First-principles data

At the optB88-vdW//rev-vdW-DF2 level, the reaction SiH3CH3* → SiH2CH3* + H* on Si-terminated CoSi2(111) precovered with 2.7 Me-amd per nm² (1.49 nm² cell, Me-amd: N,N'-dimethylacetamidinate) (remark: the same calculation in rev-vdW-DF2 missed its lab check on clean surfaces' barriers; the layer has a lower arrangement that the search missed; counts from the reactant's rearranged layer; the top may be too high, as its layer is in a higher form than the reactant's; the clean surface's cell may differ in width; it binds differently on the clean surface) shows a transition-state energy relative to that on the clean surface, both referenced to the gas phase of 0.37 eV.

According to optB88-vdW//rev-vdW-DF2, the reaction H2* → 2 H* on Al-terminated Al3Ti(110) precovered with 3.6 N(CH3)2 per nm² (1.4 nm² cell) (remark: the same calculation in rev-vdW-DF2 missed its lab check on clean surfaces' barriers; DFT didn't follow the whole path; the clean surface's value is doubtful) has a transition-state energy relative to that on the clean surface, both referenced to the gas phase of 0.03 eV.

At the rev-vdW-DF2 level, the reaction HCHO* → HCO* + H* on Ir(111) precovered with 2.9 PF3 per nm² (1.03 nm² cell) (remark: this method missed its lab check on clean surfaces' barriers; the saddle is mainly another motion than the bond's breaking; the clean surface's value is doubtful) shows a transition-state energy relative to that on the clean surface, both referenced to the gas phase of -0.04 eV.

According to r2SCAN+rVV10//rev-vdW-DF2, the reaction Sc(Cp)* → Sc(cyclo[CCHCHCHCH])* + H* on Al/Sc-terminated Al3Sc(111) precovered with 6.9 Sc per nm² (1.16 nm² cell) (remark: the same calculation in rev-vdW-DF2 missed its lab check on clean surfaces' barriers) has a transition-state energy relative to that on the clean surface, both referenced to the gas phase of -1.57 eV.

According to optB88-vdW//rev-vdW-DF2, Si₃H₈* → SiH₃SiHSiH₃* + H* over Si-terminated TaSi₂(101̄2) in the presence of 3.9 N(CH₃)₂ per nm² (1.53 nm² cell) (remark: the same calculation in rev-vdW-DF2 missed its lab check on clean surfaces' barriers; the saddle has no imaginary mode on a rigid slab; the layer rearranges into a higher form than its reference, and a lower one may exist; the saddle is mainly another motion than the bond's breaking; it binds differently on the clean surface) has a transition-state energy relative to that on the clean surface, both referenced to the gas phase of 1.24 eV.

At the RPBE//rev-vdW-DF2 level, the reaction Ru(dmpd)2* → Ru(dmpd)* + dmpd* on Ru(0001) precovered with 5.0 H per nm² (1.59 nm² cell, dmpd: 2,4-dimethylpentadienyl) (remark: the barrier may be far too high, as the path may not begin at the reactant's lowest pose; the search may have missed a lower arrangement of the layer; the clean surface's value is doubtful; the clean surface was searched harder than the layer; DFT didn't follow the whole path; the saddle is mainly another motion than the bond's breaking; it binds differently on the clean surface) shows a transition-state energy relative to that on the clean surface, both referenced to the gas phase of 0.89 eV.

At the r2SCAN+rVV10//rev-vdW-DF2 level, SiHCl₃* → SiCl₃* + H* over Si-terminated Mo₃Si(110) in the presence of 3.7 PF₃ per nm² (1.35 nm² cell) (remark: the same calculation in rev-vdW-DF2 missed its lab check on clean surfaces' barriers; it binds differently on the clean surface; the clean surface's value is doubtful) shows a transition-state energy relative to that on the clean surface, both referenced to the gas phase of 0.37 eV.

At the RPBE//rev-vdW-DF2 level, Mo((CH₃)₃CN)2(N(CH₃)₂)2* → Mo((CH₃)₃CN)(N(CH₃)₂)2* + (CH₃)₃CN* on Mo(321) at an Al precoverage of 5.4 nm⁻² (1.67 nm² cell) (remark: the clean surface's value is doubtful) shows a transition-state energy relative to that on the clean surface, both referenced to the gas phase of 1.16 eV.